Calculated properties

## SiH₂Cl₂/Si-terminated Mo₃Si(110) with an Cl precoverage of 8.9 nm⁻², slab cell with a surface area of 1.35 nm²
rev-vdW-DF2 results
remark: this method missed its lab check on clean surfaces; it may split as it lands
adsorption energy (negative if bound): -0.28 eV

## MoOCl₄ on Al/Mo(321) at an Al precoverage of 5.4 atoms/nm², slab cell with a surface area of 1.11 nm²
rev-vdW-DF2 results
remark: this method missed its lab check on clean surfaces; an adsorbed state may be short-lived; it may split as it lands
adsorption energy (negative if bound): -5.19 eV
change in adsorption energy from the clean surface (positive if weaker): 1.67 eV

## RhCl(CO)₂ on NH-precovered Rh(211) (7.5 NH/nm²), slab cell with a surface area of 1.07 nm²
r2SCAN+rVV10//rev-vdW-DF2 results
remark: the same calculation in rev-vdW-DF2 missed its lab check on clean surfaces; the layer rearranges into a higher form than its reference, and a lower one may exist; an adsorbed state may be short-lived; the slab's lower magnetic state isn't used
adsorption energy (negative if bound): -3.62 eV

## PH₃/Si(111):OH, with each top-layer Si bonded to a single OH, molecularly adsorbed at 0.87 per nm²
rev-vdW-DF2//r2SCAN+rVV10 results
remark: not checked against measurements; an idealized termination
adsorption energy (negative if bound): -0.30 eV

## HCOOH on Ru(0001) precovered with C5HF6O2 (hfac) at 1.3 per nm², 1.59 nm² cell, hfac: hexafluoroacetylacetonate
RPBE//rev-vdW-DF2 results
remark: the same calculation in rev-vdW-DF2 missed its lab check on clean surfaces; an adsorbed state may be short-lived
adsorption energy (negative if bound): -0.29 eV

## F adatom on Al/Rh-terminated RhAl(110) pre-dosed with Al at 15.8 nm⁻², slab cell with a surface area of 1.01 nm²
rev-vdW-DF2 results
remark: this method missed its lab check on clean surfaces; the surface itself rearranges
adsorption energy (negative if bound): -5.67 eV
change in adsorption energy from the clean surface (positive if weaker): -0.95 eV

## Ir(CH₂CHCH₂)₃ on H/Ir(211) at an H precoverage of 5.5 atoms/nm², slab cell with a surface area of 1.82 nm²
rev-vdW-DF2 results
remark: this method missed its lab check on clean surfaces
adsorption energy (negative if bound): -3.62 eV
change in adsorption energy from the clean surface (positive if weaker): 1.90 eV

## CH3CH2CH2N(CH3)CH3 adsorbed on Al/Cu-terminated θ-CuAl2(101)
rev-vdW-DF2 results
remark: this method missed its lab check
adsorption energy (negative if bound): -1.18 eV
formation energy (against CH4(g), NH3(g) and H2(g)): 2.66 eV

## B₂H₆(ads) on bare monoclinic-phase HfO₂(001), molecularly adsorbed at 0.95 per nm²
ωB97M-V//r2SCAN+rVV10 results
remark: not checked against measurements; the surface is metastable, as it has a lower form; at best metastable, as a reacted form is lower in r2SCAN+rVV10; a bond of the surface opens
adsorption energy (negative if bound): -0.80 eV

## SiH₂Cl₂ adsorbed on (111)-oriented, Ni/Si-terminated NiSi after prior adsorption of 6.9 Cl atoms per nm², slab cell with a surface area of 1.16 nm²
rev-vdW-DF2 results
remark: this method missed its lab check on clean surfaces
adsorption energy (negative if bound): -0.37 eV
change in adsorption energy from the clean surface (positive if weaker): 0.03 eV

## SiMe3(NMe2) adsorbed on bare α-Al2O3(1-102), molecularly adsorbed at 0.82 per nm²
RPBE-D3//r2SCAN+rVV10 results
remark: not checked against measurements
adsorption energy (negative if bound): -1.61 eV